We ran r²SCAN+D4 on AuLi4Br5 (space group R3m, #160) and found that its V/N is 25.5 Å^3/atom.

When SnTe2 (space group P-3m1) is calculated with BEEF-vdW, the V/N is 32.9 Å^3/atom.

When Pb3Sn2Si3 (space group Cmm2, #35) (under biaxial strain of -1% in the (001) plane) is calculated with GGA-PBEsol, the V/N is 30.3 Å^3/atom.

We ran vdW-DF3-opt2 on PtIrSi (space group F-43m, #216) and found that its V/N is 15.1 Å^3/atom.